DFT results

At the TM level, Mn4Fe2GeSi (space group P-4m2) (remark: doubtful) shows a net magnetic moment μ of 0.50 μ_B/atom.
At the PBEsol level, NaBiS2 (space group R3m) (R3m ordered phase, 55% dissimilar pairs) shows an atomic volume of 23.7 Å³/atom.